Simulation summary

Crystal & Symmetry & Functional & Elastic Debye temperature [K] \\
\hline
InV$_5$C$_2$ & #71 & PBEsol & 568.1 \\
CuPt$_3$CaBa & #160 & HSE06 & 226.0 \\